At the HSE06 hybrid DFT level, monoclinic ZnGa2Se3S (Cm) shows a calculated VBM–CBM gap of 2.18 eV.
According to HISS, orthorhombic ordered Sn0.25Si0.25Ge0.5 (Pmm2) has a calculated VBM–CBM gap of 0.42 eV.
At the r2SCAN meta-GGA level, monoclinic Ba3SrSn2S8 (C2) shows a calculated VBM–CBM gap of 3.00 eV.
According to r2SCAN-L, WC-type ZrSe (P-6m2) has a calculated VBM–CBM gap of 0.00 eV.